| Crystal | Symmetry | Theory | Calculated direct band gap [eV] |
|---|---|---|---|
| cubic pyrochlore Ca₂Ta₂O₇ | - | LDA (VWN) | 2.294 |
| ordered Na₀.₅Li₀.₅AlO₂ | C2/m | GW (G₀W₀@PBEsol) | 8.422 |